Calculated properties

1. SnSi2O6 [C2, #5], on the lattice of GeSi2O6: r²SCAN theoretical band gap 4.09 eV
2. ZrRuN2 [P-3m1, #164]: LDA theoretical band gap 0.00 eV
3. PdRuSi2 [P21/m], -1% biaxial strain in the (001) plane: PBE theoretical band gap 0.00 eV
4. ordered In0.75Al0.25N [Pm, #6]: r²SCAN theoretical band gap 0.74 eV